We ran r2SCAN on potassium chloride (KCl$_{3}$) in P-3c1, no. 165 and found that its electronic permittivity by r2SCAN is 3.26.

When γ-CuI in F-43m, no. 216 is calculated with r2SCAN, the electronic permittivity by r2SCAN is 5.76. Measurements on CuI (F-43m) find an electronic permittivity of 5.5 (zincblende).